First-principles data

formula  symmetry  theory  remark  mixing enthalpy with respect to Pmmm Nb2Pd4InGa and Pmmm Nb2Pd4TlGa [meV/atom]
Nb4Pd8TlInGa2  Fmmm  BEEF-vdW  doubtful: it includes the strain energy of another functional's geometry  2.178